a-In–Ga–Zn–O with cation ratio In:Ga:Zn = 5:1:6, O atom (bonded to 3 In and 1 Zn; 3.97 Å from the defect) at interstitial H (charge +1; as a hydroxyl; nearest metals In at 2.5 Å, In at 2.6 Å, In at 2.7 Å, Ga at 2.7 Å and Zn at 3.0 Å); r2SCAN (remark: not checked against measurements; a learned potential made the glass; without the cell's charged background, about 0.2 eV higher per unit of positive charge; with the core hole its sign may differ); O 1s binding energy shift without final-state effects, relative to the O average in the defect-free film: 0.29 eV; defect-induced initial-state shift in the O 1s binding energy of the same atom: -0.01 eV
a-GaZnO (Ga:Zn = 2:1), O atom (bonded to 3 Ga; 3.63 Å from the defect) at an O vacancy (charge +2; the missing O was bonded to 2 Ga and 1 Zn; nearest metals Zn at 2.2 Å, Ga at 2.9 Å, Ga at 3.4 Å, Ga at 3.4 Å and Zn at 3.4 Å); r2SCAN (remark: not checked against measurements; a learned potential made the glass; includes a lasting rearrangement of the glass; without the cell's charged background, about 0.2 eV higher per unit of positive charge; with the core hole its sign may differ); O 1s binding energy shift without final-state effects, relative to the O average in the defect-free film: 0.25 eV; defect-induced initial-state shift in the O 1s binding energy of the same atom: -0.55 eV
a-GaZnO (Ga:Zn = 5:1), O atom (bonded to 2 Ga and 1 Zn; to 3 Ga and 1 Zn without the defect; 2.91 Å from the defect) at an O vacancy (charge 0; the missing O was bonded to 2 Ga and 1 Zn; nearest metals Zn at 1.6 Å, Ga at 1.7 Å, Ga at 1.7 Å, Ga at 3.2 Å and Ga at 3.7 Å); r2SCAN (remark: not checked against measurements; a learned potential made the glass; with the core hole its sign may differ); O 1s binding energy shift without final-state effects, relative to the O average in the defect-free film: -0.29 eV; defect-induced initial-state shift in the O 1s binding energy of the same atom: -0.24 eV
a-In–Ga–Zn–O with cation ratio In:Ga:Zn = 3:2:1, O atom (bonded to 2 In and 2 Ga; 2.71 Å from the defect) at an O vacancy (charge 0; the missing O was bonded to 2 In, 1 Ga and 1 Zn; nearest metals Zn at 1.5 Å, Ga at 1.7 Å, In at 2.2 Å, In at 2.7 Å and In at 3.2 Å); r2SCAN (remark: not checked against measurements; a learned potential made the glass; with the core hole its sign may differ); O 1s binding energy shift without final-state effects, relative to the O average in the defect-free film: 0.38 eV; defect-induced initial-state shift in the O 1s binding energy of the same atom: -0.01 eV
a-In–Ga–Zn–O with cation ratio In:Ga:Zn = 1:1:2, O atom (bonded to 1 In and 3 Zn; to 1 In and 2 Zn without the defect; 3.88 Å from the defect) at an O vacancy (charge +2; the missing O was bonded to 1 In and 2 Zn; nearest metals Zn at 2.0 Å, Zn at 2.4 Å, In at 2.7 Å, Ga at 3.1 Å and Ga at 3.5 Å); r2SCAN (remark: not checked against measurements; a learned potential made the glass; without the cell's charged background, about 0.2 eV higher per unit of positive charge; with the core hole its sign may differ); O 1s binding energy shift without final-state effects, relative to the O average in the defect-free film: 0.15 eV; defect-induced initial-state shift in the O 1s binding energy of the same atom: 0.40 eV
a-InGaO (In:Ga = 3:1), O atom (neighbours Ga at 1.86 Å (which has 4 O), In at 2.23 Å (5 O), In at 2.26 Å (6 O), In at 2.59 Å (6 O); 2.4 Å from the defect) at an O vacancy (charge +2; the missing O was bonded to 3 In and 1 Ga; nearest metals In at 1.9 Å, In at 2.2 Å, Ga at 2.4 Å, In at 2.6 Å and In at 3.3 Å); r2SCAN (remark: not checked against measurements; a learned potential made the glass; without the cell's charged background, about 0.2 eV higher per unit of positive charge; with the core hole its sign may differ); O 1s binding energy shift without final-state effects, relative to the O average in the defect-free film: 0.87 eV; defect-induced initial-state shift in the O 1s binding energy of the same atom: 1.08 eV
amorphous In-Zn oxide (In:Zn = 1:5), O atom (bonded to 2 In and 3 Zn; 3.96 Å from the defect) at an O vacancy (charge +2; the missing O was bonded to 2 In and 2 Zn; nearest metals In at 2.4 Å, In at 2.5 Å, Zn at 2.6 Å, Zn at 2.6 Å and Zn at 3.4 Å); r2SCAN (remark: not checked against measurements; a learned potential made the glass; without the cell's charged background, about 0.2 eV higher per unit of positive charge; with the core hole its sign may differ); O 1s binding energy shift without final-state effects, relative to the O average in the defect-free film: 0.30 eV; defect-induced initial-state shift in the O 1s binding energy of the same atom: -0.02 eV
amorphous form of Ga<sub>2</sub>O<sub>3</sub>, O atom (bonded to 3 Ga; 2.76 Å from the defect) at an O vacancy holding one H (charge -1; as H on metal; the missing O was bonded to 3 Ga; nearest metals Ga at 1.9 Å, Ga at 1.9 Å, Ga at 2.0 Å, Ga at 2.6 Å and Ga at 3.2 Å); r2SCAN (remark: not checked against measurements; a learned potential made the glass; metals trap two of the electrons; without the cell's charged background, about 0.2 eV higher per unit of positive charge; with the core hole its sign may differ); O 1s binding energy shift without final-state effects, relative to the O average in the defect-free film: -0.02 eV; defect-induced initial-state shift in the O 1s binding energy of the same atom: 0.10 eV
a-In–Ga–Zn–O with cation ratio In:Ga:Zn = 1:4:1, O atom (bonded to 1 In and 2 Ga; to 1 In and 3 Ga without the defect; 2.04 Å from the defect) at an O vacancy holding two H (charge +2; as one H on metal and a hydroxyl; the missing O was bonded to 1 In, 1 Ga and 2 Zn; nearest metals Zn at 1.9 Å, Zn at 2.0 Å, Ga at 2.2 Å, In at 2.4 Å and Ga at 3.5 Å); r2SCAN (remark: not checked against measurements; a learned potential made the glass; the structure isn't a minimum in HSE06; without the cell's charged background, about 0.2 eV higher per unit of positive charge; with the core hole its sign may differ); O 1s binding energy shift without final-state effects, relative to the O average in the defect-free film: 0.18 eV; defect-induced initial-state shift in the O 1s binding energy of the same atom: 0.26 eV
a-InGaZnO<sub>4</sub> model prepared by cooling at 3 K/ps, O atom (neighbours Zn at 1.96 Å (which has 4 O), In at 2.10 Å (6 O), Zn at 2.14 Å (4 O), In at 2.20 Å (5 O)), defect-free, melt-quenched sample 6; r2SCAN (remark: not checked against measurements; a learned potential made the glass); O 1s binding energy shift without final-state effects, relative to the O average in the defect-free film: -0.46 eV
a-InZnO (In:Zn = 1:1), O atom (bonded to 2 In and 1 Zn; to 3 In and 1 Zn without the defect; 1.62 Å from the defect) at an O vacancy holding two H (charge +2; as one H on metal and a hydroxyl; the missing O was bonded to 2 In and 2 Zn; nearest metals Zn at 1.9 Å, In at 2.1 Å, Zn at 2.6 Å, In at 3.0 Å and In at 3.6 Å); r2SCAN (remark: not checked against measurements; a learned potential made the glass; without the cell's charged background, about 0.2 eV higher per unit of positive charge; with the core hole its sign may differ); O 1s binding energy shift without final-state effects, relative to the O average in the defect-free film: 0.01 eV; defect-induced initial-state shift in the O 1s binding energy of the same atom: -0.14 eV
a-In–Ga–Zn–O with cation ratio In:Ga:Zn = 1:3:2, O atom (bonded to 3 Ga; 3.16 Å from the defect) at an O vacancy with one H 2.2 Å away (charge -1; as H on metal; the missing O was bonded to 3 Ga; the metals nearest to the vacant site are Ga at 1.6 Å, Ga at 1.6 Å, Ga at 2.5 Å, Ga at 3.2 Å and Ga at 3.3 Å); r2SCAN (remark: not checked against measurements; a learned potential made the glass; metals trap two of the electrons, and in HSE06 such forms are almost never as stable as charge +1; without the cell's charged background, about 0.2 eV higher per unit of positive charge; with the core hole its sign may differ); O 1s binding energy shift without final-state effects, relative to the O average in the defect-free film: -0.22 eV; defect-induced initial-state shift in the O 1s binding energy of the same atom: -0.34 eV
a-InZnO (In:Zn = 2:1), O atom (bonded to 3 In and 1 Zn; 3.62 Å from the defect) at an O vacancy with one H 3.1 Å away (charge -1; as H on metal; the missing O was bonded to 3 In; the metals nearest to the vacant site are In at 1.5 Å, In at 2.1 Å, In at 2.4 Å, Zn at 2.4 Å and In at 3.6 Å); r2SCAN (remark: not checked against measurements; a learned potential made the glass; it may ionize in a larger cell; metals trap two of the electrons, and in HSE06 such forms are almost never as stable as charge +1; includes a lasting rearrangement of the glass; without the cell's charged background, about 0.2 eV higher per unit of positive charge; with the core hole its sign may differ); O 1s binding energy shift without final-state effects, relative to the O average in the defect-free film: 0.54 eV; defect-induced initial-state shift in the O 1s binding energy of the same atom: -0.25 eV
a-InGaO (In:Ga = 1:1), O atom (of a hydroxyl; neighbours Ga at 1.83 Å (which has 4 O), In at 2.16 Å (6 O), In at 2.26 Å (7 O); H at 1.110 Å; 1.11 Å from the defect) at interstitial H (charge +1; as a hydroxyl; nearest metals Ga at 2.4 Å, Ga at 2.5 Å, In at 2.6 Å, In at 2.6 Å and In at 2.7 Å); r2SCAN (remark: not checked against measurements; a learned potential made the glass; without the cell's charged background, about 0.2 eV higher per unit of positive charge; with the core hole its sign may differ); O 1s binding energy shift without final-state effects, relative to the O average in the defect-free film: 0.41 eV; defect-induced initial-state shift in the O 1s binding energy of the same atom: 0.46 eV
a-In–Ga–Zn–O with cation ratio In:Ga:Zn = 1:3:6, O atom (bonded to 4 Zn; 2.73 Å from the defect) at an O vacancy (charge +2; the missing O was bonded to 1 Ga and 3 Zn; nearest metals Zn at 1.7 Å, Ga at 2.3 Å, Ga at 2.6 Å, Zn at 2.8 Å and Zn at 2.8 Å); r2SCAN (remark: not checked against measurements; a learned potential made the glass; includes a lasting rearrangement of the glass; without the cell's charged background, about 0.2 eV higher per unit of positive charge; with the core hole its sign may differ); O 1s binding energy shift without final-state effects, relative to the O average in the defect-free film: -0.25 eV; defect-induced initial-state shift in the O 1s binding energy of the same atom: -0.17 eV
a-InZnO (In:Zn = 1:3), O atom (bonded to 2 In and 2 Zn; 2.64 Å from the defect) at interstitial H (charge -1; as H on metal; nearest metals Zn at 1.7 Å, In at 1.9 Å, Zn at 2.2 Å, In at 2.5 Å and Zn at 2.9 Å); r2SCAN (remark: not checked against measurements; a learned potential made the glass; usually not the lowest form at this charge; without the cell's charged background, about 0.2 eV higher per unit of positive charge; with the core hole its sign may differ); O 1s binding energy shift without final-state effects, relative to the O average in the defect-free film: -0.25 eV; defect-induced initial-state shift in the O 1s binding energy of the same atom: -0.35 eV
amorphous Ga-Zn oxide (Ga:Zn = 1:1), O atom (bonded to 4 Zn; 2.67 Å from the defect) at interstitial H (charge -1; as H on metal; nearest metals Ga at 1.5 Å, Zn at 2.1 Å, Ga at 2.7 Å, Zn at 2.9 Å and Ga at 3.1 Å); r2SCAN (remark: not checked against measurements; a learned potential made the glass; usually not the lowest form at this charge; without the cell's charged background, about 0.2 eV higher per unit of positive charge; with the core hole its sign may differ); O 1s binding energy shift without final-state effects, relative to the O average in the defect-free film: -0.17 eV; defect-induced initial-state shift in the O 1s binding energy of the same atom: 0.12 eV
amorphous In-Ga-Zn oxide (In:Ga:Zn = 5:1:3), O atom (bonded to 2 In and 2 Zn; 2.99 Å from the defect) at an O vacancy holding one H (charge -1; as H on metal; the missing O was bonded to 4 In; nearest metals In at 1.8 Å, In at 1.9 Å, In at 2.1 Å, In at 2.8 Å and Ga at 3.7 Å); r2SCAN (remark: not checked against measurements; a learned potential made the glass; it may ionize in a larger cell; metals trap two of the electrons, and in HSE06 such forms are almost never as stable as charge +1; without the cell's charged background, about 0.2 eV higher per unit of positive charge; with the core hole its sign may differ); O 1s binding energy shift without final-state effects, relative to the O average in the defect-free film: 0.33 eV; defect-induced initial-state shift in the O 1s binding energy of the same atom: 0.08 eV
a-In–Ga–Zn–O with cation ratio In:Ga:Zn = 10:1:1, O atom (bonded to 3 In; to 4 In without the defect; 3.59 Å from the defect) at an O vacancy with one H 2.5 Å away (charge -1; as H on metal; the missing O was bonded to 3 In and 1 Ga; the metals nearest to the vacant site are Ga at 1.6 Å, In at 2.1 Å, In at 2.2 Å, In at 2.4 Å and In at 3.6 Å); r2SCAN (remark: not checked against measurements; a learned potential made the glass; the structure isn't a minimum in HSE06; metals trap two of the electrons, and in HSE06 such forms are almost never as stable as charge +1; without the cell's charged background, about 0.2 eV higher per unit of positive charge; with the core hole its sign may differ); O 1s binding energy shift without final-state effects, relative to the O average in the defect-free film: 0.00 eV; defect-induced initial-state shift in the O 1s binding energy of the same atom: 0.05 eV
amorphous In-Ga oxide (In:Ga = 1:2), O atom (bonded to 1 In and 2 Ga; 3.00 Å from the defect) at an O vacancy (charge 0; the missing O was bonded to 1 In and 3 Ga; nearest metals Ga at 1.6 Å, Ga at 1.7 Å, Ga at 2.3 Å, In at 2.7 Å and Ga at 3.2 Å); r2SCAN (remark: not checked against measurements; a learned potential made the glass; with the core hole its sign may differ); O 1s binding energy shift without final-state effects, relative to the O average in the defect-free film: -0.39 eV; defect-induced initial-state shift in the O 1s binding energy of the same atom: -0.17 eV
a-In–Ga–Zn–O with cation ratio In:Ga:Zn = 4:1:1, O atom (bonded to 2 In and 1 Ga; 2.55 Å from the defect) at interstitial H (charge -1; as H on metal; nearest metals Ga at 1.6 Å, In at 2.0 Å, In at 3.1 Å, In at 3.3 Å and In at 3.4 Å); r2SCAN (remark: not checked against measurements; a learned potential made the glass; usually not the lowest form at this charge; includes a lasting rearrangement of the glass; without the cell's charged background, about 0.2 eV higher per unit of positive charge; with the core hole its sign may differ); O 1s binding energy shift without final-state effects, relative to the O average in the defect-free film: -0.27 eV; defect-induced initial-state shift in the O 1s binding energy of the same atom: 0.03 eV
a-In–Ga–Zn–O with cation ratio In:Ga:Zn = 1:2:1, O atom (bonded to 1 In, 2 Ga and 1 Zn; 2.67 Å from the defect) at an O vacancy holding one H (charge -1; as H on metal; the missing O was bonded to 1 In and 2 Ga; nearest metals Ga at 1.7 Å, Ga at 2.1 Å, Ga at 2.5 Å, In at 3.2 Å and In at 3.4 Å); r2SCAN (remark: not checked against measurements; a learned potential made the glass; metals trap two of the electrons, and in HSE06 such forms are almost never as stable as charge +1; includes a lasting rearrangement of the glass; without the cell's charged background, about 0.2 eV higher per unit of positive charge; with the core hole its sign may differ); O 1s binding energy shift without final-state effects, relative to the O average in the defect-free film: -0.38 eV; defect-induced initial-state shift in the O 1s binding energy of the same atom: -0.11 eV
a-InZnO (In:Zn = 5:1), O atom (bonded to 3 In and 1 Zn; 2.75 Å from the defect) at interstitial H (charge -1; as H on metal; nearest metals In at 1.9 Å, In at 2.0 Å, In at 2.8 Å, Zn at 3.0 Å and In at 3.2 Å); r2SCAN (remark: not checked against measurements; a learned potential made the glass; usually not the lowest form at this charge; includes a lasting rearrangement of the glass; without the cell's charged background, about 0.2 eV higher per unit of positive charge; with the core hole its sign may differ); O 1s binding energy shift without final-state effects, relative to the O average in the defect-free film: 0.46 eV; defect-induced initial-state shift in the O 1s binding energy of the same atom: -0.13 eV
a-GaZnO (Ga:Zn = 1:2), O atom (bonded to 4 Zn; 3.37 Å from the defect) at an O vacancy with one H 3.9 Å away (charge -1; as H on metal; the missing O was bonded to 4 Zn; the metals nearest to the vacant site are Zn at 1.6 Å, Zn at 1.8 Å, Zn at 1.9 Å, Zn at 2.1 Å and Zn at 2.9 Å); r2SCAN (remark: not checked against measurements; a learned potential made the glass; it may ionize in a larger cell; metals trap two of the electrons, and in HSE06 such forms are almost never as stable as charge +1; without the cell's charged background, about 0.2 eV higher per unit of positive charge; with the core hole its sign may differ); O 1s binding energy shift without final-state effects, relative to the O average in the defect-free film: -0.17 eV; defect-induced initial-state shift in the O 1s binding energy of the same atom: 0.02 eV
a-InZnO (In:Zn = 1:2), O atom (bonded to 3 In and 1 Zn; 3.69 Å from the defect) at interstitial H (charge -1; as a hydroxyl; nearest metals Zn at 2.2 Å, Zn at 2.5 Å, Zn at 2.6 Å, In at 2.8 Å and In at 2.9 Å); r2SCAN (remark: not checked against measurements; a learned potential made the glass; it may ionize in a larger cell; metals trap two of the electrons, and in HSE06 such forms are almost never as stable as charge +1; without the cell's charged background, about 0.2 eV higher per unit of positive charge; with the core hole its sign may differ); O 1s binding energy shift without final-state effects, relative to the O average in the defect-free film: 0.24 eV; defect-induced initial-state shift in the O 1s binding energy of the same atom: -0.07 eV
a-In–Ga–Zn–O with cation ratio In:Ga:Zn = 3:1:1, O atom (bonded to 3 In and 1 Zn; to 3 In without the defect; 3.91 Å from the defect) at an O vacancy holding one H (charge +1; as H on metal; the missing O was bonded to 2 In and 2 Zn; nearest metals Zn at 1.5 Å, In at 2.2 Å, In at 2.3 Å, Zn at 2.3 Å and Zn at 3.4 Å); r2SCAN (remark: not checked against measurements; a learned potential made the glass; without the cell's charged background, about 0.2 eV higher per unit of positive charge; with the core hole its sign may differ); O 1s binding energy shift without final-state effects, relative to the O average in the defect-free film: 0.13 eV; defect-induced initial-state shift in the O 1s binding energy of the same atom: 0.15 eV
a-In–Ga–Zn–O with cation ratio In:Ga:Zn = 2:1:2, O atom (bonded to 1 Ga and 2 Zn; to 1 In, 1 Ga and 2 Zn without the defect; 2.77 Å from the defect) at interstitial H (charge -1; as a hydroxyl; nearest metals Ga at 2.3 Å, Zn at 2.4 Å, In at 2.9 Å, Zn at 3.1 Å and In at 3.3 Å); r2SCAN (remark: not checked against measurements; a learned potential made the glass; the structure isn't a minimum in HSE06; metals trap two of the electrons, and in HSE06 such forms are almost never as stable as charge +1; includes a lasting rearrangement of the glass; without the cell's charged background, about 0.2 eV higher per unit of positive charge; with the core hole its sign may differ); O 1s binding energy shift without final-state effects, relative to the O average in the defect-free film: -0.77 eV; defect-induced initial-state shift in the O 1s binding energy of the same atom: -0.45 eV
a-InGaO (In:Ga = 2:1), O atom (bonded to 4 In; 3.61 Å from the defect) at an O vacancy holding one H (charge -1; as H on metal; the missing O was bonded to 1 In and 2 Ga; nearest metals In at 1.5 Å, Ga at 2.1 Å, Ga at 2.1 Å, In at 3.2 Å and Ga at 3.4 Å); r2SCAN (remark: not checked against measurements; a learned potential made the glass; the structure isn't a minimum in HSE06; it may ionize in a larger cell; metals trap two of the electrons, and in HSE06 such forms are almost never as stable as charge +1; without the cell's charged background, about 0.2 eV higher per unit of positive charge; with the core hole its sign may differ); O 1s binding energy shift without final-state effects, relative to the O average in the defect-free film: 0.27 eV; defect-induced initial-state shift in the O 1s binding energy of the same atom: -0.14 eV
a-In–Ga–Zn–O with cation ratio In:Ga:Zn = 2:3:1, O atom (bonded to 1 In, 1 Ga and 1 Zn; to 2 In, 1 Ga and 1 Zn without the defect; 2.61 Å from the defect) at interstitial H (charge -1; as a hydroxyl; nearest metals Zn at 2.4 Å, In at 2.5 Å, In at 2.5 Å, Ga at 2.7 Å and Ga at 2.7 Å); r2SCAN (remark: not checked against measurements; a learned potential made the glass; metals trap two of the electrons, and in HSE06 such forms are almost never as stable as charge +1; without the cell's charged background, about 0.2 eV higher per unit of positive charge; with the core hole its sign may differ); O 1s binding energy shift without final-state effects, relative to the O average in the defect-free film: -0.01 eV; defect-induced initial-state shift in the O 1s binding energy of the same atom: -0.49 eV